DFT results

Crystal	Space group	Functional	ΔH_f [eV atom⁻¹]
LiMg₂In₃	Pmma	r2SCAN meta-GGA	-0.2